Computed values

Formula	Symmetry	Functional	Result
ScCu₄Ga	F-43m, #216	r2SCAN	electrons per atom (filled shells, Sc 3d) 1.9; band centre from the Fermi level (filled shells, Sc 3d) -2.66 eV; electrons per atom (filled shells, Cu 3d) 9.7; band centre from the Fermi level (filled shells, Cu 3d) -3.32 eV; electrons per atom (filled shells, Ga 4s) 1.3; band centre from the Fermi level (filled shells, Ga 4s) -6.75 eV
Gd₃GaN	Pm-3m, #221	r2SCAN	electrons per atom (filled shells, Ga 4p) 2.5; band centre from the Fermi level (filled shells, Ga 4p) -1.53 eV; electrons per atom (filled shells, N 2p) 4.0; band centre from the Fermi level (filled shells, N 2p) -3.83 eV
Sc₉MgZr₂	P4/mmm, #123	r2SCAN	electrons per atom (filled shells, Sc 3d) 1.8; band centre from the Fermi level (filled shells, Sc 3d) -0.91 eV; electrons per atom (filled shells, Zr 4d) 3.4; band centre from the Fermi level (filled shells, Zr 4d) -0.93 eV
VPd₃Pt	Cmcm, #63	r2SCAN	electrons per atom (filled shells, V 3d) 3.7; band centre from the Fermi level (filled shells, V 3d) -2.08 eV; electrons per atom (filled shells, Pd 4d) 9.3; band centre from the Fermi level (filled shells, Pd 4d) -3.01 eV; electrons per atom (filled shells, Pt 5d) 9.0; band centre from the Fermi level (filled shells, Pt 5d) -3.49 eV
NiPtTe₂	R3m, #160	r²SCAN+rVV10	electrons per atom (filled shells, Te 5p) 4.1; band centre from the Fermi level (filled shells, Te 5p) -3.76 eV
AgZr(BO3)2	C2/c	r2SCAN	electrons per atom (filled shells, O 2p) 4.9; band centre from the valence band top (filled shells, O 2p) -3.49 eV
HfZr₃Bi₄	Pmmn, #59	r²SCAN+rVV10	electrons per atom (filled shells, Hf 5d) 3.0; band centre from the Fermi level (filled shells, Hf 5d) -1.95 eV; electrons per atom (filled shells, Zr 4d) 3.1; band centre from the Fermi level (filled shells, Zr 4d) -1.83 eV; electrons per atom (filled shells, Bi 6s) 1.7; band centre from the Fermi level (filled shells, Bi 6s) -11.14 eV
Cs₃NaSb₂	C2/c, #15	r²SCAN+rVV10	electrons per atom (filled shells, Cs 5p) 6.0; band centre from the valence band top (filled shells, Cs 5p) -10.11 eV; electrons per atom (filled shells, Sb 5s) 1.8; band centre from the valence band top (filled shells, Sb 5s) -8.11 eV; electrons per atom (filled shells, Sb 5p) 4.3; band centre from the valence band top (filled shells, Sb 5p) -1.29 eV
La₂TiPd₃As₄	P-4m2, #115	r2SCAN	electrons per atom (filled shells, La 5d) 2.1; band centre from the Fermi level (filled shells, La 5d) -3.07 eV; electrons per atom (filled shells, La 4f) 0.2; band centre from the Fermi level (filled shells, La 4f) -2.04 eV; electrons per atom (filled shells, Ti 3d) 2.9; band centre from the Fermi level (filled shells, Ti 3d) -1.74 eV
HfSbTe	Immm, #71	r²SCAN+rVV10	electrons per atom (filled shells, Hf 5d) 3.1; band centre from the Fermi level (filled shells, Hf 5d) -2.65 eV; electrons per atom (filled shells, Sb 5s) 1.6; band centre from the Fermi level (filled shells, Sb 5s) -9.56 eV; electrons per atom (filled shells, Sb 5p) 3.4; band centre from the Fermi level (filled shells, Sb 5p) -3.15 eV
CsRh(SeO₄)₂	P-3, #147	r2SCAN	electrons per atom (filled shells, O 2p) 4.8; band centre from the valence band top (filled shells, O 2p) -3.73 eV
SrPt2SbAs	P4/nmm	r2SCAN	electrons per atom (filled shells, Pt 5d) 9.1; band centre from the Fermi level (filled shells, Pt 5d) -3.57 eV; electrons per atom (filled shells, Sb 5s) 1.7; band centre from the Fermi level (filled shells, Sb 5s) -10.15 eV; electrons per atom (filled shells, Sb 5p) 3.7; band centre from the Fermi level (filled shells, Sb 5p) -3.90 eV